Calculated properties

Formula  Space group  Case  Method  Heat-carrier mean free path (median) [nm]  Median group velocity of heat-carrying phonons [km/s]  Median τ of heat-carrying phonons [ps]
Zn3CrN4  Pmn21  at T = 600 K  r²SCAN  120  3.2  28